Simulation summary

| formula | system | theory | remark | C 1s binding energy (referenced to the vacuum level of the adsorbate-free surface, calibrated to one measured line) [eV] |
|---|---|---|---|---|
| amorphous SiO2 with 4.1 OH per nm² | C atom (in a molecule with no bond to the surface; bonded to 3 H and C) of intact adsorbed EtCOOH, coverage 0.69 per nm² | r2SCAN ΔSCF on r2SCAN+rVV10 geometries | its lab check passed, but had no case like this; one small patch, and a learned potential made the glass; the surface is metastable, as it has a lower form | 289.97 |